Crystal	Symmetry	Theory	Remark	Maximum on-site magnetic moment [μB]	Magnetization [T]	Energy of the lowest non-ferromagnetic order relative to the ferromagnetic state [meV per magnetic atom]
6H-WFe2Ba3O9	-	DFT (r2SCAN)	-	3.82	0.00	-32
CoBe31O32	Fmm2	DFT (r2SCAN)	the magnetic order is undecided	2.33	0.08	0.0